Computed values

[r2SCAN] trigonal ZrSc2N3 [P-3m1]: atomic volume = 12 Å³ per atom